Simulation summary

ωB97M-V//r2SCAN+rVV10 predicts that the reaction Zr* + 4 F* + NH3(g) → Zr vacancy + ZrF3(NH2)(g) + HF(g) at a top Zr atom (originally bonded to 6 F; already out on the surface, 6.4 Å from its lattice site) on m-ZrO2(-111) fluorinated to 18.0 F per nm² (in a rebuilt form of the surface, 1.33 nm² cell) (remark: r2SCAN+rVV10 missed its lab check on which materials etch; the surface has many rebuilt forms, and lower ones may exist; the surface is metastable, as it has a lower form) has a ΔE_overall per atom removed of 3.75 eV. HSE06 on r2SCAN geometries gives a Ga atom (bonded to 4 O at 1.82 to 1.91 Å) in non-crystalline In–Ga–Zn oxide with [In]:[Ga]:[Zn] = 1:1:4 (defect-free, quenched sample 6) (remark: such values missed their lab check; a learned potential made the glass) a ⁷¹Ga quadrupolar coupling constant C_Q of 15.3 MHz. r2SCAN gives a Zn atom (bonded to 4 O; 2.10 Å from the defect) at an O vacancy holding one H (charge +1; as H on metal; the missing O was bonded to 4 Zn; nearest metals Zn at 1.9 Å, Zn at 2.0 Å, Zn at 2.1 Å, Zn at 2.1 Å and Zn at 3.5 Å) in amorphous In-Zn oxide (In:Zn = 1:5) (remark: such values missed their lab check; a learned potential made the glass) a ⁶⁷Zn C_Q of 19.5 MHz and a quadrupole asymmetry parameter η of 0.86. RPBE//r2SCAN+rVV10 gives the etch step *Ga + *NH2 + HF(g) → *Ga-F + NH3(g) (HF turning NH2 into NH3; once the site has reacted with 1 HF) on slab of GaN(10-10) with one NH2 adsorbed at each top-layer Ga site and one H at each top-layer N site (0.99 nm² cell) (remark: not checked against measurements; a barrierless path may exist; a higher saddle may lie on the way; a lower path may exist; the saddle covers only a later part of the step; the saddle covers only part of the step; the saddle may be that of another motion) a transition-state energy relative to the adsorbed products of 0.81 eV. rev-vdW-DF2//r2SCAN+rVV10 gives the etch step OH(g) → OH (on its neighbour Si and a further Si), with the surface's Si-Si parted (the first reaction of OH• near the Si-Si back bond of (*Si)2Si(OH)2; once the site has reacted with 1 H2O) on Si(111) covered by 1 ML H (one per top Si atom) (1.15 nm² cell) (remark: r2SCAN+rVV10 missed its lab check on barriers; a barrierless path may exist; a lower path may exist; another bond may react more easily; its electronic state is in doubt; semilocal DFT tends to lower or remove radicals' barriers) an Ea from the initial state of the path of 0.33 eV, a TS energy relative to separated reactants of -1.99 eV, a reverse barrier of 0.01 eV and an effective activation energy Ea,eff (largest uphill climb from any state to a later one) of 0.33 eV. transition-state theory with Eckart tunneling on CCSD(T)//ωB97X-D3(BJ) gives the protolytic elimination of CH4 from SiH(CH3)(OH)2 + H2O to form SiH(OH)3 in the gas phase (remark: the same calculation in ωB97M-V missed its lab check on rates) a log10 of the high-pressure-limit rate constant (cm³ molecule⁻¹ s⁻¹) at 100 °C of -37.2, a log10 of the high-pressure-limit rate constant (cm³ molecule⁻¹ s⁻¹) at 200 °C of -32.5, a log10 of the high-pressure-limit rate constant (cm³ molecule⁻¹ s⁻¹) at 300 °C of -29.4 and a log10 of the high-pressure-limit rate constant (cm³ molecule⁻¹ s⁻¹) at 400 °C of -27.2. PBEsol ΔSCF on r2SCAN+rVV10 geometries gives a C atom (in C9H9O3Ru; bonded to 3 H and C) of the adsorbed product of the step Ru(dmbd)(CO)3 → C9H9O3Ru* + H* (Ru(dmbd)(CO)3 dissociates at a C-H bond of one of the diene's methyls; dmbd = 2,3-dimethylbutadiene) on Pt(111) surface with a 1/4 ML (2×2) oxygen overlayer in fcc hollow sites (coverage 0.94 per nm²) (remark: not checked against measurements; the program warned about the relaxation's electronic state; the product may have lower forms) a core-level C 1s binding-energy shift (relative to C bonded to 3 H and C in gaseous Ru(dmbd)(CO)3, after adding the adsorbate-free surface's work function) of -0.86 eV. TASK on r2SCAN geometries predicts that In-doped 3C-SiC (F-43m, 4.5×10²⁰ cm⁻³, 0.926% of Si sites substituted) (periodic array of neutral dopants, at the undoped r2SCAN lattice, no spin-orbit coupling) (remark: not checked against measurements; its carriers are neither clearly free nor bound; the valence band edge is ill-defined) has an In site-projected character of the majority-spin impurity band (IB) within the bandgap of 7 %. HSE06 gives the N–N complex (N_i–N_i) in Al1 N1 (charge -1, spin 1/2, about C1 symmetry, nucleus: N with 4 Al at 1.82 to 1.95 Å, 2.39 Å from the atom with the most spin) a ¹⁴N HFC principal value Aii (lowest in magnitude) of 4.50 MHz, a principal component of A(¹⁴N) with the second-largest magnitude of 4.63 MHz, a principal ¹⁴N hyperfine coupling constant of largest magnitude of 13.5 MHz and a core contribution to A_iso(¹⁴N) of -2.65 MHz. r2SCAN gives a substitutional Re atom in C (space group Fd-3m, no. 227) (net spin 2 μB at charge +1 and 1 μB at charge 0) a generalised configuration coordinate offset ΔQ between the +1 and 0 charge states of 0.19 amu^½ Å and a ΔR_max between charge states +1 and 0 of 0.01 Å. r2SCAN gives an O atom (bonded to 2 Ga and 2 Zn; 3.73 Å from the defect) at interstitial H (charge +1; as a hydroxyl; nearest metals Ga at 2.4 Å, Zn at 2.6 Å, Ga at 3.2 Å, Zn at 3.4 Å and Zn at 3.6 Å) in amorphous ternary oxide containing gallium and zinc in a mole ratio of 1 to 1 (remark: not checked against measurements; a learned potential made the glass; includes a lasting rearrangement of the glass; without the cell's charged background, about 0.2 eV higher per unit of positive charge; with the core hole its sign may differ) an initial-state O 1s core-level binding energy shift relative to the O average in the defect-free film of 0.59 eV and an O 1s binding energy shift without final-state effects, relative to the same atom in the absence of the defect of 0.16 eV. r2SCAN gives Zn2SnO4 (P4122) with Ga on 12.5% of the Zn sites (3.1×10²¹ cm⁻³) (periodic array of neutral dopants, site beside 6 O, at the undoped r2SCAN lattice, site symmetry 2) (remark: not checked against measurements; another form is close in energy, and other methods may prefer it) an average bond length around Ga of 2.025 Å, a shortest nearest-neighbour bond length at the gallium atom of 1.979 Å, a length of the longest bond between gallium and its nearest neighbours of 2.101 Å, a distance of Ga from the ideal lattice position of 0.04 Å, an average first-nearest-neighbor (1NN) distance at the host site prior to substitution of 2.123 Å and an average linear lattice strain if the cell were allowed to relax of 0.350 %. HSE06 predicts that an N vacancy with added H near the interface of pseudomorphic Al0.25Ga0.75N on GaN(0001) (1.0 Å into the Al0.25Ga0.75N from interface 1, the Ga face, (0001), of GaN against Al0.25Ga0.75N) (remark: one site in one model; not checked against measurements) has a H binding energy at fixed charge state q = +1 (free-atom reference, positive = bound) of 1.16 eV, a H binding energy at fixed charge state q = 0 (free-atom reference, positive = bound) of 2.17 eV and a H binding energy Eb (free-atom reference, positive if bound, EF at the GaN CBM) of 2.16 eV. PBE0-D3(BJ)//ωB97X-D3(BJ) gives the gas-phase dissociative ionization e⁻ + NiH(iPr-amd) → NiH⁺ + iPr-amd + 2 e⁻ (iPr-amd: N,N'-diisopropylacetamidinato) (remark: not checked against measurements) a thermochemical threshold Eth(0 K) of 11.51 eV. PBE0-D3(BJ)//ωB97X-D3(BJ) predicts that gaseous Cr(C2H4)(CO)4⁺ (quartet, cation of: tetracarbonyl(ethylene)chromium) (remark: a ground state's spin is unsure) has an electronic energy of the doublet relative to the quartet of 0.01 eV. optB86b-vdW on r2SCAN geometries gives dissolved Hf in CoSi2 (space group Fm-3m) (rich limits set by the pure elements or spontaneous vacancies, ignoring other compounds) (remark: the same calculation in r2SCAN missed its lab check; this route is in doubt) an equilibrium activation energy for diffusion by the Co vacancy mechanism, relative to its most stable site (Co-rich limit) of 6.86 eV and an equilibrium activation energy for diffusion by the Co vacancy mechanism, relative to its most stable site (Si-rich limit) of 3.51 eV. RPBE on r2SCAN geometries gives a Sb interstitial defect in Hf1 N1 (space group Fm-3m, no. 225) (remark: not checked against measurements; it pushes an atom of N off its site) a solution energy of Sb relative to bulk Sb of 11.87 eV. PBE0-D4//rev-vdW-DF2 predicts that solid C4H10BCl3O (SMILES CC[O+](CC)[B-](Cl)(Cl)Cl) (molecular crystal, space group Pbcn, 8 formula units per primitive cell) (remark: the same calculation in rev-vdW-DF2 missed its lab check on differences between like compounds) has a magnitude of the static lattice energy (vibrations neglected) of 87.2 kJ mol⁻¹, a solid-to-gas enthalpy change at 298 K of 82.5 kJ mol⁻¹ and a D4 vdW part of the vibrationless sublimation energy of 69.7 kJ mol⁻¹. RPBE//rev-vdW-DF2 gives a layer of adsorbed CHC on the Al/Cu-terminated (101) facet of θ-CuAl2 (1.41 nm² cell) (remark: not checked against measurements; the surface itself rearranges; lies above a mixture of thinner and denser layers in rev-vdW-DF2) an integral formation energy per adsorbate at 7.1 nm⁻², CH4(g)/H2(g) references of 4.15 eV and an integral formation energy per adsorbate at 9.9 nm⁻², CH4(g)/H2(g) references of 4.34 eV. r2SCAN+rVV10 gives the reaction NH3(g) → N(surface) + 3/2 H2(g) on Ru(10-10) slab, initially bare, with N surface coverage of 4.4 atoms per square nanometre (0.92 nm² cell) (remark: this method missed its lab check; r2SCAN+rVV10's magnetism here may be an artefact) an average ΔE of reaction over the coverage range from zero to the present coverage of 0.16 eV. r2SCAN predicts that an O atom (bonded to 2 In and 1 Ga; 3.78 Å from the defect) at an O vacancy holding two H (charge 0; as two H on metals; the missing O was bonded to 2 In and 2 Zn; nearest metals Zn at 1.8 Å, In at 2.2 Å, In at 2.4 Å, Zn at 2.6 Å and Ga at 3.3 Å) in non-crystalline In–Ga–Zn oxide with [In]:[Ga]:[Zn] = 1:1:2 (remark: such values missed their lab check; a learned potential made the glass; the sign means little, as η is near 1) has a ¹⁷O C_Q of 4.08 MHz and a quadrupole asymmetry parameter η of 0.91. RPBE on rescaled r2SCAN geometries gives a free-standing 1.47 nm thick (0001) film of N1 Ta2 (space group P-3m1, no. 164) (9 atomic layers, both faces Ta-terminated and cut 1.26 Å above the next N layer, 300 K, current along [11-20]) (remark: not checked against measurements) a ballistic conductance per unit width for a Fermi level shift of -0.2 eV of 10.8 G₀/nm, a ballistic conductance per unit width for a Fermi level shift of -0.1 eV of 9.62 G₀/nm, a ballistic conductance per unit width for a Fermi level shift of +0.1 eV of 9.12 G₀/nm and a ballistic conductance per unit width for a Fermi level shift of +0.2 eV of 10.8 G₀/nm. HSE06 on r2SCAN geometries gives an O atom (bonded to 2 In and 1 Ga; 3.02 Å from the defect) at an O vacancy (charge 0; the missing O was bonded to 2 In and 1 Ga; nearest metals In at 1.7 Å, Ga at 1.9 Å, In at 2.4 Å, In at 3.4 Å and In at 3.4 Å) in amorphous ternary oxide containing indium and gallium in a mole ratio of 2 to 1 (remark: such values missed their lab check; a learned potential made the glass; it may ionize in a larger cell) a ¹⁷O C_Q of 4.59 MHz. HSE06 gives an O vacancy in amorphous In2O3 (mean over 13 sites with 4 In around the O site, Fermi level at the conduction band minimum, against ½O2) (remark: a learned potential made the glass; not checked against measurements) an E_form, charge state +2 of 1.92 eV. RPBE//r2SCAN+rVV10 gives the ligand transfer F* + Al(C2H5)3 → C2H5* + AlF(C2H5)2, which hands C2H5 to a top Si atom (originally bonded to 3 O and 1 F) on amorphous SiO2 with 4.1 F per nm² (1.45 nm² cell) (remark: r2SCAN+rVV10 missed its lab check on barriers; a higher saddle may lie on the way; one patch of a glass that a learned potential made; the surface is metastable, as it has a lower form) a ΔE‡ relative to the adsorbed state of 0.84 eV, a TS energy relative to separated reactants of 1.49 eV and an ETS − E_products(ads) of 1.43 eV. LAK on r2SCAN geometries gives an H on metal at an O vacancy holding one H (charge -1; with two electrons trapped on metals) in amorphous ternary oxide containing gallium and zinc in a mole ratio of 1 to 5 (remark: such values missed their lab check, which had only other elements; a learned potential made the glass; some sites may ionize in a larger cell; some sites aren't minima in HSE06; most sites are probably less stable than at charge +1) a ²H nuclear quadrupole coupling constant C_Q (mean absolute value, 25 sites) of 0.056 MHz, a minimum magnitude of the ²H quadrupolar coupling constant C_Q over 25 sites of 0.030 MHz, a magnitude of the ²H NQCC C_Q, highest of 25 sites of 0.099 MHz, a 1σ spread in the magnitude of C_Q(²H) across 25 sites of 0.018 MHz, a size of the quadrupole coupling C_Q of ²H, mean over the 5 sites where it's bonded to 1 Ga and 1 Zn of 0.073 MHz and an average absolute quadrupolar coupling constant C_Q of H-2, 12 sites bonded to 2 Zn of 0.056 MHz. r2SCAN gives S_i migration in Ir1 Si1 (space group Pnma, no. 62) (on the way S takes a site of Si and pushes that atom out, at the highest saddle for diffusion within the (100) plane, S next to 3 Si and 2 Ir, host Si displaced off the lattice sites) a S LVM energy (lowest of 3 modes, fixed host) of 31 meV, a S LVM energy (middle of 3 modes, fixed host) of 38 meV and a highest vibrational mode energy ħω of S (host atoms fixed) of 56 meV. PBEsol gives a 5-atom Pt cluster on bare RuAl(110) (lowest heaped or upright form) a minimum intra-cluster Pt-Pt bond length of 2.64 Å, a shortest distance to a surface Al atom of 2.43 Å, an overall charge state of the cluster from Bader charge analysis of -2.30 e, a cluster-projected net spin moment, Hirshfeld scheme of 0.0 μ_B and a cluster–support adhesion energy, E_adh (gas-phase cluster fixed in the adsorbed geometry as reference, positive for binding) of 14.67 eV. LAK on r2SCAN geometries gives an In atom (bonded to 6 O; 3.73 Å from the defect) at an O vacancy (charge +2; the missing O was bonded to 3 In; nearest metals In at 2.1 Å, In at 2.3 Å, In at 2.4 Å, In at 3.0 Å and In at 3.2 Å) in non-crystalline In–Ga–Zn oxide with [In]:[Ga]:[Zn] = 5:1:6 (remark: such values missed their lab check, which had only other elements; a learned potential made the glass) a ¹¹⁵In quadrupolar coupling constant C_Q of -315 MHz. LAK on r2SCAN geometries predicts that an H atom (neighbours In at 1.74 Å (which has 4 O); nearest O at 2.68 and 2.69 Å) at an O vacancy with one H 3.7 Å away (charge -1; as H on metal; the missing O was bonded to 1 In and 2 Zn; the metals nearest to the vacant site are Zn at 1.7 Å, In at 1.8 Å, Zn at 1.8 Å, Zn at 3.0 Å and In at 3.4 Å) in amorphous ternary oxide containing indium and zinc in a mole ratio of 2 to 1 (remark: such values missed their lab check, which had only other elements; a learned potential made the glass; it may ionize in a larger cell; metals trap two of the electrons, and in HSE06 such forms are almost never as stable as charge +1) has a ²H quadrupole coupling constant C_Q of 0.062 MHz and a quadrupole asymmetry parameter η of 0.14. r2SCAN+rVV10 predicts that the reaction Si-O + HCl → Si-Cl + H-O of one molecule with one Si-O bond in amorphous SiOCN (hydrogen content 11 at.%, cell composition Si40O40N18C10H14) (at one 1.62 Å bond picked for a low transition state, with the attacked Si bonded to 3 O and 1 N, and the leaving O to 2 Si at an angle of 111° to the bond) (remark: the glass is a bond-switching model; the attacked bond doesn't fully break) has a change in zero-point energy on reaction (from the free molecule and the empty glass) of 0.16 eV. PBEsol gives the band of the bend of NH bonded to two Si (the higher in wavenumber of 2 such; one mode per cell) at the reacting site before the step O-H* + SiMe3(NMe2) → O-SiMe3* + HNMe2 on β-Si3N4(0001) surface terminated with 6.0 OH and 6.0 NH per nm² (1.5 nm² cell) (remark: not checked against measurements) an absolute IR intensity A per cell (E-field perpendicular to the surface) of 9.9 km/mol.